Calculated properties

Compound	Symmetry	Case	Theory	Remark	Result
ordered Ga0.5Al0.5BN2	Cm, monoclinic	-2.4% (100) biaxial strain	TPSSh	-	theoretical lowest direct bandgap 4.848 eV
FLiO3S	C2/m, monoclinic	+1.5% (001) biaxial strain	DFT-LDA	-	theoretical lowest direct bandgap 5.916 eV
BaMg2As2	I4/mmm	-	B1WC	-	theoretical lowest direct bandgap 1.889 eV
AlGa3N3Sb	Cm, monoclinic	+2.4% (001) biaxial strain, out-of-plane dimension fixed	HSE06 hybrid DFT	doubtful	theoretical lowest direct bandgap 0.602 eV
Si3GeSn2	P3m1	-2.25% biaxial strain in the (0001) plane, other dimensions held	HSE06 hybrid DFT	-	theoretical lowest direct bandgap 0.706 eV; E(ε) − E(0) 14.62 meV atom⁻¹; average in-plane normal stress (+ tensile, − compressive) -4.441 GPa
ordered Ge0.25Si0.75	Cmcm, orthorhombic	-	HSE06 hybrid DFT	-	theoretical lowest direct bandgap 1.198 eV
Br2Li5N	Immm, orthorhombic	under 4 GPa pressure	PBEsol+D3(BJ)	-	theoretical lowest direct bandgap 2.695 eV
IrSiTa	F-43m, cubic	-	DFT (PBEsol)	-	theoretical lowest direct bandgap 1.357 eV